DFT results

Crystal  Symmetry  Theory  Remark  E_f [eV atom⁻¹]
tetragonal ordered NaTa0.5Nb0.5O3  P4/mmm, no. 123  AM05  -  -2.52
orthorhombic ordered Mo0.5W0.5Si2  Cmmm, no. 65  AM05  doubtful: it includes the strain energy of another functional's geometry  -0.57